Formula, Space group, Theory, Remark, Result
Ba2TlPCl2, P-6m2, DFT (PBEsol), without LO-TO splitting, ω_max(Γ) 247 1/cm
PbCd5S4Se2, P3m1, TPSS, -, computed minimum direct energy gap 0.917 eV